DFT results

| Compound | Space group | Case | Theory | Remark | Result |
|---|---|---|---|---|---|
| ZrTi3N4 | I4/mmm | (100) surface, 4.3 Å film | HSE06 | - | theoretical band-gap energy 0.00 eV |
| Heusler InAu2Gd(110) | - | t_film = 4.9 Å | HSE06 | doubtful: it includes the strain energy of another functional's geometry | surface energy σ 0.93 J m-2 |
| monoclinic Sn2SrCs2Se4(010) | C2/m | t_film = 8.5 Å | PET-MAD-S 1.6 (machine-learned potential) | doubtful: the cells may differ in a second way, such as a distortion that only some of them made, so their differences needn't come from the stated change | surface energy σ 0.29 J m-2 |
| Ni3Sn | I4/mmm | Al substituting for Sn, 1 in 8 | GGA-PBEsol | - | density of electronic states g(E) within roughly 0.4 eV on either side of the Fermi level 0.966 states/eV per atom |